We ran HSE06 on r2SCAN geometries on an O atom (bonded to 2 In and 2 Ga; to 1 In and 2 Ga without the defect; 2.50 Å from the defect) at interstitial H (charge -1; as H on metal; nearest metals Ga at 1.6 Å, In at 2.0 Å, Ga at 2.9 Å, Ga at 3.1 Å and Ga at 3.1 Å) in low-density amorphous InGaZnO₄ (5.24 g/cm³) (remark: such values missed their lab check; a learned potential made the glass; usually not the lowest form at this charge) and found that its C_Q (e²qQ/h) of ¹⁷O is -2.11 MHz.